Calculated properties

| formula | system | theory | remark | result |
|---|---|---|---|---|
| chromium solute at the Σ5 (210)[001] coincidence-site-lattice symmetric tilt boundary in bcc molybdenum | substituting for Mo 1.1 Å from the boundary plane, one solute atom per 0.89 nm² | DFT-r2SCAN | this method missed its lab check | segregation energy relative to a substitutional site in bulk Mo (negative = favorable segregation) -0.26 eV |
| solute Sn at the Mo(110)/bcc-Ta(110) CSL heterointerface | substituting on the most compressed Mo site, one solute atom per 0.63 nm², matched at 9:8 surface cells, rotated by 19.5°, Ta strained by 1.1% and 1.1% | DFT-r2SCAN | not checked against measurements; an idealized interface, with no sites tried inside the Ta; an atom of the conductor has entered the other material | segregation energy relative to a substitutional site in bulk Mo (negative = favorable segregation) 0.07 eV |
| Ti at the coincidence interface of Mo(110) with Ti(0001) | substituting on the most open Mo site, one solute atom per 1.05 nm², matched at 15:14 surface cells, rotated by 0.4°, Ti strained by 1.4% and -0.6% | DFT-r2SCAN | not checked against measurements; an idealized interface, with no sites tried inside the Ti; the partner has distorted; a lower, rearranged form isn't counted | segregation energy relative to a substitutional site in bulk Mo (negative = favorable segregation) 0.43 eV |
| Ru at the Mo/TaN coincidence phase boundary, (110) plane of Mo against the Ta-terminated (0001) plane of WC-type TaN | substituting on the most compressed Mo site, one solute atom per 1.05 nm², matched at 15:14 surface cells, rotated by 0.4°, TaN strained by 1.4% and -0.7% | DFT-r2SCAN | not checked against measurements; an idealized interface, with no sites tried inside the TaN | segregation energy relative to a substitutional site in bulk Mo (negative = favorable segregation) 0.00 eV |
| Ge at the Mo(110)/α-quartz SiO2(0001) coincidence interface with O-terminated SiO2 | substituting on the most open Mo site, one solute atom per 1.19 nm², matched at 17:6 surface cells, rotated by 4.7°, SiO2 strained by -0.9% and -4.3% | DFT-r2SCAN | not checked against measurements; an idealized interface, with no sites tried inside the SiO2; the partner has distorted | segregation energy relative to a substitutional site in bulk Mo (negative = favorable segregation) -0.05 eV |
| cobalt at the coincidence-lattice interface between Mo(110) and the N-terminated (000-1) face of wurtzite-structure AlN | one solute atom per 0.84 nm², matched at 6:5 surface cells, rotated by 19.5°, AlN strained by 1.4% and -0.6% | RPBE | not checked against measurements; an idealized interface, with no sites tried inside the AlN | min E_seg vs. substitutional solute in bulk Mo (E_seg < 0: segregation favored) -0.52 eV |
| Ar at the coincidence-site interface joining Mo(001) to TiN(001) | substituting on the most compressed Mo site, one solute atom per 0.79 nm², matched at 8:9 surface cells, rotated by 45°, TiN strained by -0.7% and -0.7% | DFT-r2SCAN | not checked against measurements; an idealized interface, with no sites tried inside the TiN | segregation energy relative to a substitutional site in bulk Mo (negative = favorable segregation) -2.34 eV |